{"formula": "substrate-free HfO2 film 2 cation layers thick, cut parallel to the (100) plane of the cubic Fm-3m crystal", "case": "clean surface, symmetry-constrained", "xc": "r²SCAN+rVV10", "remark": "not checked against measurements; keeps its phase only while its symmetry is held", "interlayer separation Δz between cation planes 1 and 2 (plane 1 at the surface, two-face average) [Å]": 2.525}
{"formula": "freestanding (010)-oriented Hf0.5Zr0.5O2 thin film 8 cation layers thick, cut from the ferroelectric orthorhombic Pca2_1 phase", "case": "polarization along the c axis, alternating Hf/Zr layers, bare surfaces", "xc": "r²SCAN+rVV10", "remark": "not checked against measurements", "interlayer separation Δz between cation planes 1 and 2 (plane 1 at the surface, two-face average) [Å]": 2.264, "interlayer separation Δz between cation planes 2 and 3 (plane 1 at the surface, two-face average) [Å]": 2.701, "interlayer separation Δz between cation planes 3 and 4 (plane 1 at the surface, two-face average) [Å]": 2.333, "interlayer separation Δz between cation planes 4 and 5 (plane 1 at the surface, two-face average) [Å]": 2.697}
{"formula": "a free-standing (100) film of 8 cation layers cut from tetragonal (P42/nmc) ZrO2", "case": "indexed on a 3.6 × 3.6 × 5.2 Å cell, with 3 × (O replaced by NH) on each face per 37 Å² cell", "xc": "r²SCAN+rVV10", "remark": "not checked against measurements; it may have no barrier to the lower form; sensitive to the arrangement of H; only metastable", "vertical distance from cation layer 1 to cation layer 2, counted from the face where the vacuum level is higher [Å]": 1.562, "vertical distance from cation layer 2 to cation layer 3, counted from the face where the vacuum level is higher [Å]": 1.862, "vertical distance from cation layer 3 to cation layer 4, counted from the face where the vacuum level is higher [Å]": 1.826, "vertical distance from cation layer 4 to cation layer 5, counted from the face where the vacuum level is higher [Å]": 1.768, "vertical distance from cation layer 5 to cation layer 6, counted from the face where the vacuum level is higher [Å]": 1.815, "vertical distance from cation layer 6 to cation layer 7, counted from the face where the vacuum level is higher [Å]": 1.895}